crystal & system & functional & remark & final translational energy E$_{f}$ of scattered He [eV] & E$_{f}$/E$_{i}$ of the scattered He [%] & final polar angle of the scattered He atom relative to the surface normal [°] & lab-frame scattering angle of reflected He w.r.t. its incident direction [°] \\
\hline
pristine W(100) & one impact of a neutral 8 eV He atom, incident along the normal, on a line that passes 1.45 Å from W at the top and 1.70 Å from W at the top, slab at 0 K & r²SCAN molecular dynamics & not checked against measurements; one trajectory, not a mean & 7.28 & 91.0 & 26 & 154 \\